{"compound": "Bi4S4Br2ICl", "space_group": "Fmm2", "method": "r2SCAN+D3(BJ)", "remark": "doubtful: the cell and its end members may not have kept one structure", "enthalpy of mixing ΔH_mix from the Pmm2 end members Bi2S2BrI and Bi2S2BrCl [meV/atom]": 6.139}